DFT results

[DFT (LDA)] Hf3ZrO [Pm-3m, cubic]: formation energy = -1.3 eV per atom
[HSE03] Au4InSn2 [Pbam, orthorhombic]: calculated band gap = 0.0 eV
[DFT (r2SCAN)] TiNi3Al4 [I4/mmm, tetragonal], (100) surface, 9.7 Å film: total magnetic moment per atom = 0.2 μ_B/atom
[vdW-DF3-opt2] Ca2Pt2In3Sn [Cm, monoclinic]: DOS within ~0.4 eV of EF = 0.378 states/eV per atom
[r²SCAN+rVV10+SOC] W2S3Se [Imm2], neutral Se vacancy, 24-atom cell, from the pure elements (remark: doubtful: it includes the strain energy of another functional's geometry): formation energy E_f = 3.0 eV
[DFT (PBEsol)] CdTe [Pnma], (001) surface, 15.3 Å film: E_vac − E_CBM = 4.3 eV [experiment: CdTe (F-43m): electron affinity = 4.5 eV (300 K)]
[DFT (PBEsol)] CoNiCu2 [P-6m2]: total magnetic moment per atom = 0.4 μ_B/atom
[hybrid DFT (HSE06)] Ba3Ga4Si2 [C2/m], (110) surface, 12.1 Å film: WF = 3.1 eV
[MACE-MPA-0 (machine-learned potential)] Cd2HgZnS4 [I-42m, tetragonal]: bulk modulus B = 54 GPa
[DFT (r2SCAN)] Y2Co3ZnGe4 [P-4m2, tetragonal], neutral vacancy on the cobalt sublattice (5-fold site), 30-atom cell: mean radial shift ⟨Δr⟩ of the defect's first neighbours (negative if inward) = -0.037 angstrom, maximum change in position of a host atom = 0.092 angstrom
[vdW-DF-cx] zinc metavanadate [Amm2, orthorhombic], (110) surface, 3.7 Å film: E_vac − E_CBM = 5.0 eV
[MGGAC] CaTiSb2 [R3m]: DOS within ~0.2 eV of EF = 0.347 states/eV per atom, ⟨vF⟩ = 3.855 10⁵ m/s
[DFT (PBEsol)] Ba2AgAuAs2 [P-6m2]: elastic tensor component C33 = 71.99 GPa, elastic tensor component C44 = 29.58 GPa, Voigt-Reuss-Hill Poisson ratio ν_VRH = 0.251, longitudinal sound velocity vl (polycrystalline) = 3.651 km/s, transverse wave speed cT in a polycrystalline solid = 2.106 km/s, Debye characteristic temperature from elastic data = 233.2 K
[hybrid DFT (HSE06)] PdSe2O5 [C2/c], Sb substituting for Se, 1 in 8: calculated largest spacing between adjacent energy levels near the Fermi level = 1.682 eV, calculated gap between the highest occupied and lowest unoccupied levels = 0.896 eV, total spin moment per cell = 1 μB, maximum spin magnetic moment on a single atom = 0.394 μB
[DFT (r2SCAN)] hexagonal zirconium monoxide [P-62m, hexagonal]: formation energy = -2.9 eV per atom
[hybrid DFT (HSE06)] ZrWN2 [P-6m2, hexagonal], neutral tungsten antisite on the zirconium site, 32-atom cell, from the pure elements (remark: doubtful: it includes the strain energy of another functional's geometry): formation energy E_f = 3.5 eV